compound & system & method & remark & log10(kd/s⁻¹) for desorption at 200 °C & log10(kd/s⁻¹) for desorption at 300 °C & log10(kd/s⁻¹) for desorption at 400 °C \\
\hline
Ti(N(CH3)2)3Cp adsorbed on Si-terminated TiSi(210) (axes b < c < a) & - & detailed balance with unit sticking on r²SCAN+rVV10//rev-vdW-DF2 & the same calculation in rev-vdW-DF2 missed its lab check on binding energies & 6.5 & 8.7 & 10.3 \\
CH₂NH on the Si/Ti-terminated C54 TiSi₂(131) surface (a < b < c setting) & - & detailed balance with unit sticking on RPBE//rev-vdW-DF2 & the same calculation in rev-vdW-DF2 missed its lab check on binding energies & 3.2 & 5.7 & 7.5 \\
WOCl₃/t-WSi₂(112) (Si-terminated) & - & detailed balance with unit sticking on optB88-vdW//rev-vdW-DF2 & the same calculation in rev-vdW-DF2 missed its lab check on binding energies; the surface itself rearranges; some starts fell apart, so it may be short-lived & -11.9 & -6.5 & -2.7 \\
Al(CH₃)₂Cl adsorbed on the Mo (110) facet & - & detailed balance with unit sticking on RPBE//rev-vdW-DF2 & the same calculation in rev-vdW-DF2 missed its lab check on binding energies; some starts fell apart, so it may be short-lived & 10.3 & 11.7 & 12.6 \\
SiCl2 adsorbed on Si-terminated Mo3Si(110) & - & detailed balance with unit sticking on RPBE//rev-vdW-DF2 & the same calculation in rev-vdW-DF2 missed its lab check on binding energies & 0.5 & 3.4 & 5.3 \\
AlH₂(Me-amd) on RhAl(110) terminated by both Al and Rh & Me-amd: N,N'-dimethylacetamidinate & detailed balance with unit sticking on RPBE//rev-vdW-DF2 & the same calculation in rev-vdW-DF2 missed its lab check on binding energies & -8.8 & -4.3 & -1.1 \\
Al(CH₃)₂F adsorbed on the Rh (211) facet & - & detailed balance with unit sticking on RPBE//rev-vdW-DF2 & the same calculation in rev-vdW-DF2 missed its lab check on binding energies; some starts fell apart, so it may be short-lived & 4.2 & 6.4 & 8.0 \\
CH3C(CH3)O adsorbed on Co(0001) & - & detailed balance with unit sticking on optB88-vdW//rev-vdW-DF2 & the same calculation in rev-vdW-DF2 missed its lab check on binding energies & 8.8 & 10.5 & 11.6 \\
CH3CCH adsorbed on Al/Sc-terminated Al3Sc(111) & - & detailed balance with unit sticking on r²SCAN+rVV10//rev-vdW-DF2 & the same calculation in rev-vdW-DF2 missed its lab check on binding energies & -7.5 & -3.2 & -0.3 \\
HI on the Al/Ir-terminated (110) surface of IrAl & - & detailed balance with unit sticking on r²SCAN+rVV10//rev-vdW-DF2 & the same calculation in rev-vdW-DF2 missed its lab check on binding energies & 7.3 & 8.6 & 9.4 \\
WOF₄ adsorbed on the W (110) facet & - & detailed balance with unit sticking on rev-vdW-DF2 & this method missed its lab check on binding energies & -12.5 & -7.3 & -3.7 \\
SiH₂F₂ on the Co/Si-terminated (100) surface of CoSi & - & detailed balance with unit sticking on RPBE//rev-vdW-DF2 & the same calculation in rev-vdW-DF2 missed its lab check on binding energies; some starts fell apart, so it may be short-lived & 9.7 & 10.8 & 11.5 \\